DFT (PBEsol) run on MnCoPd3Pt3 [P-4m2], on the lattice of MnCoPd3Ni3 finished: mean NN distance = 2.595 Å, average of the 12 shortest interatomic distances from the Pt site = 2.602 Å
DFT (r2SCAN) run on Ag₃CuAl₈ [C222, orthorhombic], biaxially strained by +0.8% in the (001) plane finished: average in-plane stress (σxx + σyy)/2 (tensile > 0) = 1.114 GPa
DFT (PBE) run on SrMnPt [Imma, orthorhombic] (remark: not the ground state) finished: density of states N(E) averaged over approximately EF ± 0.2 eV = 0.763 states/eV per atom, spin polarization P close to the Fermi level = -44.36 %, highest spin magnetic moment among all atomic sites = 3.538 μ_B
SCAN run on BaMnO₃ [P6₃mc, hexagonal], biaxially strained by +1.5% in the (0001) plane finished: theoretical band gap Eg = 1.3 eV
DFT (r2SCAN) run on Ti5VO10 [Amm2], +3% biaxial strain in the (001) plane finished: theoretical band gap Eg = 0.0 eV
PW91 run on TaSi3Ge4 [P-4m2] finished: heat of formation = 0.4 eV/atom
DFT (r2SCAN) run on TaNbC [P3̄m1, trigonal] (remark: doubtful) finished: polycrystalline shear modulus in the Voigt-Reuss-Hill approximation = 127.7 GPa, polycrystalline Young's modulus (Hill) = 327.8 GPa, c11 = 449.2 GPa, c12 = 155.0 GPa, c13 = 144.8 GPa, c33 = 490.1 GPa
DFT (PBE) run on cubic perovskite RbGeI₃, under 2 GPa finished: theoretical smallest valence-to-conduction band gap at the same k-point = 0.242 eV